| crystal | space group | system | functional | remark | result |
|---|---|---|---|---|---|
| Ti$_4$SnSb | P-6m2 | - | mBEEF | - | average DOS within approximately ±0.2 eV of the Fermi level 1.049 states/eV per atom |
| body-centered cubic argon | - | - | PET-OMAD-S+D3(BJ) (machine-learned potential) | - | volume per atom 38 Å³ per atom |
| Zr$_5$GaSn$_2$ | I4/mcm | - | r2SCAN meta-GGA | - | average DOS within approximately ±0.4 eV of the Fermi level 0.884 states/eV per atom |
| BaPbZr$_2$O$_6$ | Pmm2 | - | SevenNet-l3i5 (machine-learned potential) | - | bulk modulus K 125 GPa |
| Ag$_2$Zn$_5$Al | Pbam | +3% (010) biaxial strain, out-of-plane dimension fixed | DFT (PBEsol) | - | computed band gap 0.0 eV |
| YTaN$_2$O | Pmc2$_1$ | under 20 GPa | SOGGA | - | average electron effective mass 0.36 m_e |
| W$_6$TeS$_3$ | Amm2 | - | rVV10 | - | volume per atom 18 Å³ per atom |
| Ta$_2$Nb$_2$VN$_5$ | P-6m2 | - | SCAN | doubtful: it includes the strain energy of another functional's geometry | ΔH$_f$ -1.2 eV/atom |
| Ag$_2$CuTiSe$_4$ | I-4 | - | SevenNet-l3i5 (machine-learned potential) | - | arithmetic mean of the Voigt and Reuss shear moduli 10.52 GPa; aggregate Young's modulus Y (VRH) 29.59 GPa; stiffness matrix element C11 62.72 GPa; stiffness matrix element C12 48.83 GPa; stiffness matrix element C13 47.21 GPa; stiffness matrix element C33 60.61 GPa |
| ZnBiP | P3m1 | - | TM | - | volume per atom 21 Å³ per atom |
| C10H22 | P-1 | - | mBJ | - | computed band gap 9.5 eV |
| Cd4SSe2Te | Amm2 | - | GLLB-SC | - | computed min. direct gap 0.831 eV |
| CaCdV$_2$O$_7$ | C2 | - | DFT (PBEsol) | - | arithmetic mean of the Voigt and Reuss shear moduli 28.38 GPa; aggregate Young's modulus Y (VRH) 76.57 GPa; isotropic Poisson ratio (VRH) 0.349; longitudinal acoustic velocity (polycrystalline average) 5.613 km s⁻¹; polycrystalline transverse sound velocity 2.704 km s⁻¹ |
| CuHg$_2$AlSe$_4$ | Cm | +2% strain applied along the [001] axis | WC | - | E$_{strained}$ − E$_{unstrained}$ 1.197 meV/atom; applied uniaxial stress (σ > 0 for tension) 0.781 GPa |
| Li$_3$UO$_4$ | Cmmm | - | HSE06 hybrid DFT | - | computed band gap 3.1 eV |
| HfMn$_2$Zn$_3$ | P4/mmm | - | PET-OMat-S (machine-learned potential) | not the ground state | stiffness matrix element C44 83.74 GPa; isotropic Poisson ratio (VRH) 0.365 |
| FeNi$_6$Zn | P4/mmm | - | WC | - | average DOS within approximately ±0.2 eV of the Fermi level 0.775 states/eV per atom; spin polarization P close to the Fermi level -46.24 %; largest on-site spin moment 2.671 μ_B; E$_{MCA}$ (positive: easy axis, negative: easy plane) 0.001 meV/atom; magnetocrystalline anisotropy energy density (positive for an easy axis) 0.010 MJ/m³; atomic orbital magnetic moment (most magnetic element) 0.061 μ_B |
| Ta$_4$Se$_3$S$_5$ | R3m | - | HSE06+D3(BJ) | doubtful: it includes the strain energy of another functional's geometry | E − E(Cm order, 58% unlike pairs) 1.941 meV/atom |
| La$_2$AsN | P4/mmm | +2.4% strain applied along the [110] axis | PBEsol+D3(BJ) | - | E$_{strained}$ − E$_{unstrained}$ 7.234 meV/atom; applied uniaxial stress (σ > 0 for tension) 4.149 GPa |
| In$_2$GeS$_4$ | I-4m2 | under 4 GPa | DFT (PBEsol) | - | computed band gap 0.0 eV |
| Cd$_7$MgSeTe$_7$ | R3m | - | SevenNet-0 (machine-learned potential) | - | volume per atom 35 Å³ per atom |
| Li$_4$CdN$_2$ | C2/m | +2.4% (0001) biaxial strain, out-of-plane dimension fixed | r²SCAN+D4 | - | direction-averaged hole mass m$_h$ (harmonic mean) 1.196 m_e; median optical excitation energy 4.081 eV; E$_{strained}$ − E$_{unstrained}$ 5.740 meV/atom; mean in-plane normal stress in the tension-positive convention 3.377 GPa |
| Mo$_3$Ru$_3$AgAl | Pmm2 | sheared by +4.5% between the [010] and [001] axes | AM05 | - | average DOS within approximately ±0.2 eV of the Fermi level 0.952 states/eV per atom |
| Cd$_3$SbBr$_3$ | Pm | - | r²SCAN+D3(BJ) | - | volume per atom 35 Å³ per atom |